First-principles data

r²SCAN+D3(BJ)-ATM gives the (010) surface of SrVO3 in P21/m (5.9 Å film) a largest spin moment on one atom of 0.825 μB.
PBEsol gives RbCrS2O8 in P-3 a largest spin moment on one atom of 2.499 μB.